Q: What does transition-state theory on CCSD(T)//PBE0-D3(BJ) give for the gas-phase reaction Al(NHMe)3 → AlH(NHMe)2 + HN=CH2 (remark: not checked against measurements)?
A: The base-10 logarithm of the high-pressure limiting rate constant (in s⁻¹) at 200 °C is -8.7, the base-10 logarithm of the high-pressure limiting rate constant (in s⁻¹) at 300 °C is -4.8 and the base-10 logarithm of the high-pressure limiting rate constant (in s⁻¹) at 400 °C is -2.2.

Q: What does transition-state theory on ωB97M(2)//PBE0-D3(BJ) give for the gas-phase reaction BH2(SMe) → BH + MeSH (remark: not checked against measurements; the saddle lies below the separated products; the program warned about an electronic state)?
A: The base-10 logarithm of the high-pressure limiting rate constant (in s⁻¹) at 200 °C is -33.3, the base-10 logarithm of the high-pressure limiting rate constant (in s⁻¹) at 300 °C is -25.1 and the base-10 logarithm of the high-pressure limiting rate constant (in s⁻¹) at 400 °C is -19.3.

Q: What does transition-state theory on ωB97M-V//PBE0-D3(BJ) give for the gas-phase reaction Sn(NHMe)4 → SnH(NHMe)3 + HN=CH2 (remark: not checked against measurements)?
A: The base-10 logarithm of the high-pressure limiting rate constant (in s⁻¹) at 200 °C is -12.9, the base-10 logarithm of the high-pressure limiting rate constant (in s⁻¹) at 300 °C is -8.3 and the base-10 logarithm of the high-pressure limiting rate constant (in s⁻¹) at 400 °C is -5.1.

Task: estimate the transition-state theory on CCSD(T)//PBE0-D3(BJ) result for the gas-phase reaction Sc(iBu)3 → ScH(iBu)2 + Me2C=CH2 (remark: not checked against measurements; the saddle lies below the separated products).
Answer: base-10 logarithm of the high-pressure limiting rate constant (in s⁻¹) at 200 °C 5.1, base-10 logarithm of the high-pressure limiting rate constant (in s⁻¹) at 300 °C 6.6 and base-10 logarithm of the high-pressure limiting rate constant (in s⁻¹) at 400 °C 7.6

Task: estimate the transition-state theory on PBE0-D3(BJ) result for the gas-phase reaction SnEt4 → SnHEt3 + C2H4 (remark: not checked against measurements).
Answer: base-10 logarithm of the high-pressure limiting rate constant (in s⁻¹) at 200 °C -20.6, base-10 logarithm of the high-pressure limiting rate constant (in s⁻¹) at 300 °C -14.6 and base-10 logarithm of the high-pressure limiting rate constant (in s⁻¹) at 400 °C -10.3

Task: estimate the transition-state theory on ωB97M(2)//PBE0-D3(BJ) result for the gas-phase reaction HfCl3(NHEt) → HfCl3(NH2) + C2H4 (remark: not checked against measurements).
Answer: base-10 logarithm of the high-pressure limiting rate constant (in s⁻¹) at 200 °C -21.1, base-10 logarithm of the high-pressure limiting rate constant (in s⁻¹) at 300 °C -15.0 and base-10 logarithm of the high-pressure limiting rate constant (in s⁻¹) at 400 °C -10.7

Task: estimate the transition-state theory on PBE0-D3(BJ) result for the gas-phase reaction SnCl3(NHtBu) → SnCl3(NH2) + Me2C=CH2 (remark: not checked against measurements).
Answer: base-10 logarithm of the high-pressure limiting rate constant (in s⁻¹) at 200 °C -14.5, base-10 logarithm of the high-pressure limiting rate constant (in s⁻¹) at 300 °C -9.5 and base-10 logarithm of the high-pressure limiting rate constant (in s⁻¹) at 400 °C -6.0

Task: estimate the transition-state theory on PBE0-D3(BJ) result for the gas-phase reaction SnH3(OSiMe3) → SnH2 + SiMe3(OH) (remark: not checked against measurements).
Answer: base-10 logarithm of the high-pressure limiting rate constant (in s⁻¹) at 200 °C -8.9, base-10 logarithm of the high-pressure limiting rate constant (in s⁻¹) at 300 °C -5.0 and base-10 logarithm of the high-pressure limiting rate constant (in s⁻¹) at 400 °C -2.3

Q: What does transition-state theory on PBE0-D3(BJ) give for the gas-phase reaction Si(OMe)3(OEt) → Si(OH)(OMe)3 + C2H4 (remark: not checked against measurements)?
A: The base-10 logarithm of the high-pressure limiting rate constant (in s⁻¹) at 200 °C is -15.3, the base-10 logarithm of the high-pressure limiting rate constant (in s⁻¹) at 300 °C is -10.2 and the base-10 logarithm of the high-pressure limiting rate constant (in s⁻¹) at 400 °C is -6.7.

Q: What does transition-state theory on CCSD(T)//PBE0-D3(BJ) give for the gas-phase reaction SiF3(NMe2) → SiHF3 + MeN=CH2 (remark: not checked against measurements)?
A: The base-10 logarithm of the high-pressure limiting rate constant (in s⁻¹) at 200 °C is -24.1, the base-10 logarithm of the high-pressure limiting rate constant (in s⁻¹) at 300 °C is -17.5 and the base-10 logarithm of the high-pressure limiting rate constant (in s⁻¹) at 400 °C is -13.0.

Q: What does transition-state theory on ωB97M-V//PBE0-D3(BJ) give for the gas-phase reaction Sn(iBu)4 → SnH(iBu)3 + Me2C=CH2 (remark: not checked against measurements)?
A: The base-10 logarithm of the high-pressure limiting rate constant (in s⁻¹) at 200 °C is -19.5, the base-10 logarithm of the high-pressure limiting rate constant (in s⁻¹) at 300 °C is -13.7 and the base-10 logarithm of the high-pressure limiting rate constant (in s⁻¹) at 400 °C is -9.6.

Task: estimate the transition-state theory on r²SCAN-D4//PBE0-D3(BJ) result for the gas-phase reaction Ta(vinyl)Cl4 → TaHCl4 + C2H2 (remark: not checked against measurements; the saddle lies below the separated products).
Answer: base-10 logarithm of the high-pressure limiting rate constant (in s⁻¹) at 200 °C -6.6, base-10 logarithm of the high-pressure limiting rate constant (in s⁻¹) at 300 °C -3.1 and base-10 logarithm of the high-pressure limiting rate constant (in s⁻¹) at 400 °C -0.6

Q: What does transition-state theory on CCSD(T)//PBE0-D3(BJ) give for the gas-phase reaction TiEtCl3 → TiHCl3 + C2H4 (remark: not checked against measurements; the saddle lies below the separated products)?
A: The base-10 logarithm of the high-pressure limiting rate constant (in s⁻¹) at 200 °C is -2.8, the base-10 logarithm of the high-pressure limiting rate constant (in s⁻¹) at 300 °C is 0.0 and the base-10 logarithm of the high-pressure limiting rate constant (in s⁻¹) at 400 °C is 1.9.

Q: What does transition-state theory on r²SCAN-D4//PBE0-D3(BJ) give for the gas-phase reaction Pb(NEtMe)2 → PbH(NEtMe) + MeN=CHMe (remark: not checked against measurements)?
A: The base-10 logarithm of the high-pressure limiting rate constant (in s⁻¹) at 200 °C is 1.9, the base-10 logarithm of the high-pressure limiting rate constant (in s⁻¹) at 300 °C is 3.9 and the base-10 logarithm of the high-pressure limiting rate constant (in s⁻¹) at 400 °C is 5.4.

Task: estimate the transition-state theory on ωB97M(2)//PBE0-D3(BJ) result for the gas-phase reaction Ca(OiPr)2 → Ca(OH)(OiPr) + propene (remark: not checked against measurements).
Answer: base-10 logarithm of the high-pressure limiting rate constant (in s⁻¹) at 200 °C -16.6, base-10 logarithm of the high-pressure limiting rate constant (in s⁻¹) at 300 °C -11.4 and base-10 logarithm of the high-pressure limiting rate constant (in s⁻¹) at 400 °C -7.7

Task: estimate the transition-state theory on PBE0-D3(BJ) result for the gas-phase reaction In(NHtBu)3 → In(NH2)(NHtBu)2 + Me2C=CH2 (remark: not checked against measurements).
Answer: base-10 logarithm of the high-pressure limiting rate constant (in s⁻¹) at 200 °C -14.9, base-10 logarithm of the high-pressure limiting rate constant (in s⁻¹) at 300 °C -10.0 and base-10 logarithm of the high-pressure limiting rate constant (in s⁻¹) at 400 °C -6.6

Task: estimate the transition-state theory on PBE0-D3(BJ) result for the gas-phase reaction BiH2Me → BiH + CH4 (remark: not checked against measurements; the products need a change of spin).
Answer: base-10 logarithm of the high-pressure limiting rate constant (in s⁻¹) at 200 °C -2.9, base-10 logarithm of the high-pressure limiting rate constant (in s⁻¹) at 300 °C 0.0 and base-10 logarithm of the high-pressure limiting rate constant (in s⁻¹) at 400 °C 2.0

Task: estimate the transition-state theory on ωB97M-V//PBE0-D3(BJ) result for the gas-phase reaction Se(OiPr)2 → SeH(OiPr) + Me2CO (remark: not checked against measurements).
Answer: base-10 logarithm of the high-pressure limiting rate constant (in s⁻¹) at 200 °C -12.2, base-10 logarithm of the high-pressure limiting rate constant (in s⁻¹) at 300 °C -7.7 and base-10 logarithm of the high-pressure limiting rate constant (in s⁻¹) at 400 °C -4.5

Task: estimate the transition-state theory on ωB97M(2)//PBE0-D3(BJ) result for the gas-phase reaction Lu(OiPr)3 → LuH(OiPr)2 + Me2CO (remark: not checked against measurements; the saddle lies below the separated products).
Answer: base-10 logarithm of the high-pressure limiting rate constant (in s⁻¹) at 200 °C -4.9, base-10 logarithm of the high-pressure limiting rate constant (in s⁻¹) at 300 °C -0.7 and base-10 logarithm of the high-pressure limiting rate constant (in s⁻¹) at 400 °C 2.3

Q: What does transition-state theory on CCSD(T)//PBE0-D3(BJ) give for the gas-phase reaction BH2(CF3) → BH + CHF3 (remark: not checked against measurements)?
A: The base-10 logarithm of the high-pressure limiting rate constant (in s⁻¹) at 200 °C is -30.1, the base-10 logarithm of the high-pressure limiting rate constant (in s⁻¹) at 300 °C is -22.5 and the base-10 logarithm of the high-pressure limiting rate constant (in s⁻¹) at 400 °C is -17.1.

Q: What does transition-state theory on CCSD(T)//PBE0-D3(BJ) give for the gas-phase reaction GaH2(NHtBu) → GaH + tBuNH2 (remark: not checked against measurements)?
A: The base-10 logarithm of the high-pressure limiting rate constant (in s⁻¹) at 200 °C is -13.1, the base-10 logarithm of the high-pressure limiting rate constant (in s⁻¹) at 300 °C is -8.5 and the base-10 logarithm of the high-pressure limiting rate constant (in s⁻¹) at 400 °C is -5.2.

Q: What does transition-state theory on CCSD(T)//PBE0-D3(BJ) give for the gas-phase reaction SiH3Ph → SiH2 + C6H6 (remark: not checked against measurements)?
A: The base-10 logarithm of the high-pressure limiting rate constant (in s⁻¹) at 200 °C is -17.4, the base-10 logarithm of the high-pressure limiting rate constant (in s⁻¹) at 300 °C is -11.9 and the base-10 logarithm of the high-pressure limiting rate constant (in s⁻¹) at 400 °C is -8.1.

Task: estimate the transition-state theory on ωB97M(2)//PBE0-D3(BJ) result for the gas-phase reaction SnMe3Et → SnHMe3 + C2H4 (remark: not checked against measurements).
Answer: base-10 logarithm of the high-pressure limiting rate constant (in s⁻¹) at 200 °C -24.6, base-10 logarithm of the high-pressure limiting rate constant (in s⁻¹) at 300 °C -17.9 and base-10 logarithm of the high-pressure limiting rate constant (in s⁻¹) at 400 °C -13.3

Task: estimate the transition-state theory on r²SCAN-D4//PBE0-D3(BJ) result for the gas-phase reaction S(OMe)2 → SH(OMe) + HCHO (remark: not checked against measurements).
Answer: base-10 logarithm of the high-pressure limiting rate constant (in s⁻¹) at 200 °C -19.4, base-10 logarithm of the high-pressure limiting rate constant (in s⁻¹) at 300 °C -13.7 and base-10 logarithm of the high-pressure limiting rate constant (in s⁻¹) at 400 °C -9.7